Simulation summary

HSE06 run on defect complex of Al_In and H near the interface of amorphous Al2O3 on amorphous In3GaZn2O8, z = 2.3 Å into amorphous In3GaZn2O8, with z = 0 at interface 1 (remark: one site in one model; not checked against measurements) finished: binding energy (positive if bound) relative to interstitial H 5.3 Å into the amorphous In3GaZn2O8 (Fermi level at the VBM of amorphous In3GaZn2O8) = -1.84 eV, binding energy (positive if bound) relative to interstitial H 5.3 Å into the amorphous In3GaZn2O8 (Fermi level at mid-gap of amorphous In3GaZn2O8) = 0.21 eV, binding energy (positive if bound) relative to interstitial H 5.3 Å into the amorphous In3GaZn2O8 (Fermi level at the CBM of amorphous In3GaZn2O8) = 0.21 eV